First-principles data

[PBEsol on HSE06 geometries] Al1 N1, complex of calcium on the aluminum site and scandium on the aluminum site, charge +1, spin 1, about Cs symmetry, nucleus: N with 3 Al at 1.90 to 1.94 Å and 1 Ca at 2.22 Å, with the most spin, mean of 2 alike: isotropic ¹⁴N hyperfine coupling a = 7.47 MHz, axial ¹⁴N hyperfine coupling b (A∥ = a + 2b) = 12.6 MHz, quadrupole coupling eQVzz/h of ¹⁴N = 3.29 MHz, net spin on the atom (in its Voronoi cell) = 0.540 electrons
[r²SCAN on HSE06 geometries] zinc-blende BN, complex of silicon on the boron site and interstitial hydrogen, charge +1, spin 1/2, about C3v symmetry, nucleus: N with 4 B at 1.57 Å, 3.16 Å from the atom with the most spin, mean of 3 alike (remark: this charge is never the stable one; in a test radical the isotropic part was over 25% off the all-electron value): isotropic ¹⁴N hyperfine coupling a = 4.66 MHz, axial ¹⁴N hyperfine coupling b (A∥ = a + 2b) = 0.18 MHz